Ia-3 Dy2O3(110) on Fm-3m MgO(100); r2SCAN+rVV10 with HSE06 band edges (remark: 4f levels left out); band offset VBM(film) − VBM(substrate) 0.08 eV; band offset CBM(film) − CBM(substrate) -1.12 eV
Fm3̄m TbN(100)/Pnma SrGd₂O₄(001) stack; r2SCAN+rVV10 with HSE06 band edges (remark: 4f levels left out); band offset VBM(film) − VBM(substrate) 1.80 eV; band offset CBM(film) − CBM(substrate) -2.56 eV
F4̄3m BP(110)/Fd3̄m Si(110) stack; r2SCAN+rVV10 with HSE06 band edges; band offset VBM(film) − VBM(substrate) 0.09 eV; band offset CBM(film) − CBM(substrate) 0.92 eV
P4̄m2 AlInAs₂(112) [zincblende (110)]/F4̄3m BeTe(110) stack; r2SCAN+rVV10 (remark: not checked against measurements); band offset VBM(film) − VBM(substrate) 0.08 eV; band offset CBM(film) − CBM(substrate) -0.82 eV